DFT (LDA) predicts that Li2LuCl5 (I4/m) (on the lattice of Li2BiCl5) has a mean NN distance of 2.383 angstrom and an average distance from the Lu site to its 6 nearest neighbors of 2.601 angstrom.
DFT (PBE) gives Sn2CoTi4 (I4/mcm) a formation energy from the elements of -0.3 eV atom⁻¹.
MACE-MPA-0 (machine-learned potential) predicts that NiPtFeMn (Pmmm) (remark: without LO-TO splitting) has a highest optical phonon frequency at Γ of 261 cm^-1.
r2SCAN+rVV10 predicts that rhombohedral graphite (C) (under biaxial strain of -1% in the (0001) plane) (remark: without LO-TO splitting) has a highest optical phonon frequency at Γ of 1650 cm^-1. In the lab, unstrained C (diamond, Fd-3m) shows a highest zone-centre phonon of 1332 cm⁻¹ (single crystal, Raman).
DFT (PBEsol) predicts that Al2Ga2N3As (Pm) (-1% strain applied along the [100] axis) has a volume per atom of 13 Å³/atom.
DFT (LDA) predicts that CuGaSeTe (I212121) (+3% biaxial strain in the (001) plane) has a distance from Se to its farthest first-shell neighbor of 2.469 angstrom and a lattice strain perpendicular to the (001) planes of -3.602 %.
PET-OMAD-S (machine-learned potential) gives VHf7 (P-6m2) ((0001) plane strained biaxially by +2%, remaining dimensions unchanged) an elastic strain energy of 10.51 meV per atom and an average in-plane normal stress (+ tensile, − compressive) of 4.079 GPa.
PET-OMAD-S (machine-learned potential) gives Al2ScIn3N6 (Cm) a formation energy from the elements of -0.7 eV atom⁻¹.